Simulation summary

r2SCAN run on radium strontium molybdenum oxide Ra₂SrMoO₆ [Fm3̄m] finished: net magnetic moment μ = 0.00 μB/atom
r2SCAN run on zinc molybdate [Fd3̄m] finished: net magnetic moment μ = 0.00 μB/atom
r2SCAN+rVV10 run on cesium molybdenum iodide Cs₃Mo₂I₉ [R3m] finished: net magnetic moment μ = 0.43 μB/atom
r2SCAN+rVV10 run on HgAs₂O₆ [P3̄1m] finished: net magnetic moment μ = 0.00 μB/atom
r2SCAN run on copper tin sulfide Cu₅Sn₂S₇ [C2] finished: net magnetic moment μ = 0.00 μB/atom
r2SCAN+rVV10 run on UO₂(OH)₂·H₂O [Ima2] finished: net magnetic moment μ = 0.00 μB/atom
r2SCAN run on Au-Ga compound Au₃Ga [Cmcm] finished: net magnetic moment μ = 0.00 μB/atom
PBE run on lead metasilicate [P2₁/c] finished: net magnetic moment μ = 0.00 μB/atom
r2SCAN run on iridium mercury boride Ir₃HgB₂ [P6/mmm] finished: net magnetic moment μ = 0.00 μB/atom
r2SCAN+rVV10 run on RbAgPo [Pnma] finished: net magnetic moment μ = 0.00 μB/atom
HSE06+D3 run on palladium tantalum sulfide PdTa₂S₆ [C2/m] finished: net magnetic moment μ = 0.00 μB/atom
r2SCAN+rVV10 run on HgTi₂N₂Cl₄ [C2/c] finished: net magnetic moment μ = 0.00 μB/atom
r2SCAN run on strontium gold gallium germanide SrAuGaGe₂ [I4mm] finished: net magnetic moment μ = 0.00 μB/atom
r2SCAN+rVV10 run on bismuth platinum selenide Bi₄Pt₃Se₃ [P31m] finished: net magnetic moment μ = 0.00 μB/atom
PBE run on lithium zinc germanide LiZnGe [P6̄m2] finished: net magnetic moment μ = 0.00 μB/atom
PBE run on Ir-Al compound IrAl₃ [P6₃/mmc] finished: net magnetic moment μ = 0.00 μB/atom
r2SCAN+rVV10 run on Ba5Se4 [I4/m] finished: net magnetic moment μ = 0.00 μB/atom
r2SCAN run on Mn2Ni2Ga [I4mm] (remark: the magnetic order is undecided) finished: net magnetic moment μ = 1.79 μB/atom
r2SCAN+rVV10 run on lithium iridium selenide LiIrSe₂ [P3̄m1] finished: net magnetic moment μ = 0.00 μB/atom
PBE run on Ti-Co-Ga compound Ti₆CoGa₂ [P6̄2m] finished: net magnetic moment μ = 0.00 μB/atom
r2SCAN run on potassium magnesium nickel fluoride KMgNiF₇ [C2/m] finished: net magnetic moment μ = 0.00 μB/atom
r2SCAN+U+rVV10 run on potassium tetrachloroferrate(III) [C2] finished: net magnetic moment μ = 0.00 μB/atom
r2SCAN+U+rVV10 run on scandium vanadium oxide ScVO₃ [P6₃mc] (remark: the magnetic order is undecided) finished: net magnetic moment μ = 0.40 μB/atom
r2SCAN run on rhodium palladium silicide Rh₃PdSi₄ [R3] finished: net magnetic moment μ = 0.00 μB/atom